First-principles data

PET-OMat-S (machine-learned potential) predicts that Zn4S3Te (Pmm2) (remark: doubtful: it includes the strain energy of another functional's geometry) has an E_f of -0.50 eV per atom.